Simulation summary

Sc2CoP [Amm2, No. 38] by DFT-r2SCAN → elastic Debye temperature 488.3 K
YAgTe2 [P-421m, No. 113] by DFT-PBEsol → bulk modulus 46 GPa
WO3 [P4/nmm], Au substituting for W, 1 in 8 by LAK (remark: doubtful: it includes the strain energy of another functional's geometry) → substitution energy 13.56 eV
Sc6CuTeSe [P-6, No. 174] by MACE-MPA-0 (machine-learned potential) → bulk modulus 70 GPa
(110) Pd7SnP2 surface [Fmmm, No. 69], 7.9 Å thin film by PET-OMat-S (machine-learned potential) → surface energy 1.03 J/m²
CoPtSn8 [C222, No. 21] by DFT-r2SCAN → density 8.710 g/cm³, mean distance to the nearest neighbour 2.696 Å, lattice constant a 6.350 Å, lattice constant b 11.45 Å, lattice constant c 6.311 Å, mean distance from Pt to its 8 nearest neighbours 2.805 Å
Au2AgZn4 [R-3m, No. 166] by HSE12s → density of states within about 0.2 eV of the Fermi level 0.228 states/eV per atom
ordered Pt5In0.5Ga2.5 [P2/m, No. 10] by DFT-r2SCAN → density 16.36 g/cm³, mean distance to the nearest neighbour 2.581 Å, lattice constant a 5.580 Å, lattice constant b 3.929 Å, lattice constant c 11.18 Å, β of the conventional cell 90.95 °
Li2Cd2Ti [P4/m, No. 83] by DFT-PBEsol → formation energy 0.01 eV per atom
Sc5NO5 [C2/m, No. 12], neutral O vacancy defect (site 3 of 3), calculated in a cell of 33 atoms by vdW-DF3-opt1 → density of states within about 0.4 eV of the Fermi level 0.267 states/eV per atom
Ni6Zn2Ge, (10-10)-oriented film, film thickness ~12 Å, plane indexed on the ordered lattice, Au replacing the outermost Ni atoms by DFT-PBEsol → mean distance to the nearest neighbour 2.403 Å, height between the outermost atoms 10.90 Å, distance from a replaced site to the nearest atom of the rest of the film 2.629 Å
CdSnO3 [R32, No. 155], Ag-for-Cd substitution, site fraction 1/6 by DFT-r2SCAN → calculated widest gap near the Fermi level 0.216 eV, calculated gap between filled and empty levels 0.000 eV; vs observed: undoped CdSnO3 (perovskite): band gap = 3.0 eV
Ge11C [C2, No. 5] by DFT-r2SCAN → calculated widest gap near the Fermi level 0.316 eV, calculated gap between filled and empty levels 0.316 eV
Lu2SbPO8 [P-42m] by DFT (LDA) (remark: doubtful: it includes the strain energy of another functional's geometry) → energy of mixing from LuPO4 and LuSbO4 in the P4/nbm structure 37.99 meV/atom
CaZnSi [P63/mmc] by DFT-PBEsol → density of states within about 0.2 eV of the Fermi level 0.239 states/eV per atom
HfSnO4 [Pmmm, No. 47], neutral Sn vacancy defect (site 2 of 2), relative to the pure elements, supercell of 24 atoms by optB86b-vdW (remark: doubtful: it includes the strain energy of another functional's geometry) → formation energy 12.40 eV